Task: estimate the ωB97M-V//r2SCAN+rVV10 result for the reaction [C6H6N]* + Hf(OiPr)4 → OiPr* + [C6H6N]Hf(OiPr)3 (Hf(OiPr)4 = tetraisopropoxohafnium) at a full inhibitor layer of aniline (bound by aniline + OH* → C6H6N* + H2O; 4.2 per nm²) on a-HfO2 with a surface OH coverage of 6.7 per nm² (lateral cell area: 1.19 nm²) (remark: not checked against measurements; crowded by its periodic images; from a constrained structure, not a true saddle; one patch of a glass that a learned potential made).
Answer: ΔE‡ (from the adsorbed state) 1.33 eV

Q: What does transition-state theory on optB88-vdW//r2SCAN+rVV10 give for the reaction [C4H10Si]H* + MoCl5 → [C4H10Si]MoCl4* + HCl at a full inhibitor layer of butylsilane (bound by SiH3(nBu) → SiC4H11* + ½ H2; 5.6 per nm²), less one molecule per cell, on bare (100) face of TiN (supercell area 1.78 nm², p_gas = 10 Pa) (remark: not checked against measurements; a lower path may exist; from a constrained structure, not a true saddle; other bonds change too; the true top may be higher; with estimated vibrations)?
A: The lg of the reactive collision probability at the surface at 400 °C is -22.9.

Task: estimate the transition-state theory on optB88-vdW//r2SCAN+rVV10 result for H2O adsorbed on a full inhibitor layer of butylamine (bound by BuNH2 → C4H10N* + ½ H2; 6.1 per nm²) on pristine W(110) (supercell area 1.48 nm², p_gas = 10 Pa) (remark: r2SCAN+rVV10 missed its lab check on layers' densities and losses).
Answer: log10 of the equilibrium fractional coverage by the intact molecule at 250 °C, ignoring reactions -7.7

Task: estimate the transition-state theory on rev-vdW-DF2//r2SCAN+rVV10 result for the reaction [C7H8N]* + HfCl4 → Cl* + [C7H8N]HfCl3 at a full inhibitor layer of p-toluidine (bound by toluidine → C7H8N* + ½ H2; 4.0 per nm²) on pristine Cu(111) (supercell area 1.48 nm², p_gas = 10 Pa) (remark: not checked against measurements; from a constrained structure, not a true saddle; the top may be a constrained point on the way into the layer; with estimated vibrations).
Answer: Arrhenius activation energy of the reaction from the adsorbed state at 250 °C 0.66 eV, log10(k/s⁻¹) from the adsorbed state at 250 °C 5.7 and lg of the reactive collision probability at the surface at 250 °C -8.9